Calculated properties

According to optB88-vdW, BSi2As [I-42d] has a computed energy gap of 0.17 eV.

At the DFT-PBEsol level, CoCuAl2 [Imm2] shows a polycrystalline transverse sound velocity of 2.904 km s⁻¹ and a θD from elastic constants of 423.2 K.

At the N12 level, KInO2 [P63/mmc] (remark: without LO-TO splitting) shows a highest optical phonon frequency at Γ of 504 cm-1.

According to DFT-HSE06, monoclinic Lu4S4TeSe [C2/m] has a computed minimum direct energy gap of 2.877 eV.

At the DFT-PBEsol level, orthorhombic Zr-Nb-Co compound Zr2NbCo2 [Immm] ((001)-plane biaxial strain: +2.4%) shows a D(E) averaged from about 0.2 eV below to about 0.2 eV above EF of 0.872 states/eV per atom, a strain energy per atom of 16.06 meV/atom and a half-trace of the in-plane stress tensor (compression negative) of 6.475 GPa.

At the HSE06+D3 level, rhombohedral magnesium yttrium telluride (MgY2Te4) [R-3m] (remark: without LO-TO splitting) shows a highest optical phonon frequency at Γ of 242 cm-1.

According to MACE-MPA-0 (machine-learned potential), trigonal KGeSb [P3m1] has a Voigt–Reuss–Hill shear modulus of 13.14 GPa, an E_Hill of 34.13 GPa, an elastic constant C11 of 55.51 GPa, an elastic constant C12 of 16.98 GPa, an elastic constant C13 of 19.38 GPa and an elastic constant C33 of 36.43 GPa.

According to vdW-DF-cx, rhombohedral francium platinum fluoride (FrPtF6) [R-3m] ((0001)-plane biaxial strain: -1%) has a D(E) averaged from about 0.2 eV below to about 0.2 eV above EF of 1.602 states/eV per atom.